Calculated properties

r²SCAN+U predicts that ScMoO3 [R3c] has a maximum atomic magnetic moment μ_max of 1.71 Bohr magnetons, a magnetization of 0.00 T and an energy gain of the FM state over the most stable alternative spin configuration of -38 meV per magnetic atom.

r²SCAN+U+rVV10 predicts that Fe2Bi3SbO10 [Pnnm] has a net magnetic moment μ of 0.00 μB/atom.

r²SCAN+rVV10 gives IrMoO5 [P-1] a ρ_calc of 7.91 g cm⁻³, an E_compound − E_competing phases of 82 meV per atom, a cohesion energy of 5.51 eV per atom and a DOS at E_F of 0.25 per eV per atom.

r2SCAN meta-GGA gives CuAs2 [P2_1/c] a formation energy of -0.01 eV per atom.

HSE06 hybrid DFT gives AgCu2AsS4 [I-42m] a theoretical direct band gap of 1.20 eV.

r²SCAN+U gives Cu2YO4 [C2/c] a net magnetic moment μ of 0.00 μB/atom.

r2SCAN meta-GGA predicts that Ta14NbRh [Cmmm] has a shear modulus G of 64 GPa and a tensile modulus of 175 GPa.

r2SCAN meta-GGA gives In2SiO3 [P-1] a formation energy of -1.99 eV per atom.

r²SCAN+rVV10 gives ordered Mg0.5Cd0.5Sb [R3m] a formation energy of -0.10 eV per atom.

r2SCAN meta-GGA gives AlBN2 [I-42d] a formation energy of -1.23 eV per atom.

r²SCAN+U predicts that Cu2NiHfO6 [R3] has a B_0 of 192 GPa.

UppASD on a fit to orders in HSE06 predicts that FeAgRbF6 [I-4m2] (couplings: orders-hse06, transition: Néel, kelvin: 300) has a maximum spin-wave frequency at 300 K of 65.2 THz, a highest-energy magnon linewidth at 300 K of 6.4 THz and a Néel temperature used in the spin-dynamics simulation of 598 K.